ZrTiSe₄, ultrathin sheet by MS2 -> work function φ 5.36 eV
monoclinic WMoSi₄ (1 1 0) in C2/m, No. 12, 5.9-Å-thick slab by DFT-PBEsol -> work function φ 4.99 eV
MgCuAl₂, film, in (001) orientation,, thickness t ≈ 11 Å by r2SCAN+D4 -> work function φ 4.29 eV
MnP-type PdGe (0 1 0) in Pnma, No. 62, 5.3-Å-thick slab by DFT-r2SCAN -> work function φ 4.52 eV